DFT results

The (11-20) surface of CoRhF6 in R-3 (7.4 Å film) was studied in r2SCAN+rVV10, where its ionization potential equals 7.69 eV.
Within DFT-PBEsol, RuZn6 in Fm-3m, No. 225 is found to have a density of states within about 0.4 eV of the Fermi level of 0.354 states/eV per atom.
Hf substituting for Zr in ZrTiSe4 in P2/m (1 in 4) was studied in rVV10, where its density of states within about 0.4 eV of the Fermi level equals 0.306 states/eV per atom.
Within DFT-PBEsol, TaNi3 (0001) in P6_3/mmc, No. 194 (8.5 Å film) is found to have a calculated band gap of 0.00 eV.
A (100)-cut slab of BaPd2Sb2 (about 7 Å thick, with Cu for the outermost Pd) was studied in HSEsol, where its calculated band gap equals 0.00 eV.
As2Te3 in P-1 was studied in r2SCAN+D3(BJ), where its calculated widest gap near the Fermi level equals 0.577 eV and its calculated gap between filled and empty levels equals 0.577 eV. When As2Te3 (C2/m) is measured, the band gap is 1.0 eV (298 K).
A neutral vacant Sc site (VSc) (site 3 of 3) in YSc3Al4N8 in Cm, No. 8 (64-atom cell) was studied in DFT-r2SCAN, where its calculated widest gap near the Fermi level equals 1.571 eV and its calculated gap between filled and empty levels equals 0.000 eV.
Au7CuAl2 (100) in I4/mmm, No. 139 (4.1 Å film) was studied in DFT-HSE06 (remark: doubtful: it includes the strain energy of another functional's geometry), where its surface energy equals 0.92 J/m².
Within LAK, AgInSeTe (010) in Cc, No. 9 (13.3 Å film) is found to have a calculated smallest direct gap of 1.306 eV.
Within DFT-PBEsol, Al substituting for Fe (AlFe) in ScMnFe4 in F-43m, No. 216 (1 in 16) is found to have a substitution energy of -0.45 eV.
The (010) surface plane of TeO2 (tellurium(IV) oxide) in Ima2, No. 46 (13.1 Å film) was studied in DFT-HSE06, where its mean distance to the nearest neighbour equals 1.851 Å, its distance between the film's outermost nuclei equals 12.65 Å and its shortest distance between two atoms equals 1.774 Å.
HfTaSi in I4/mmm, No. 139 was studied in DFT-r2SCAN, where its density of states within about 0.2 eV of the Fermi level equals 0.389 states/eV per atom.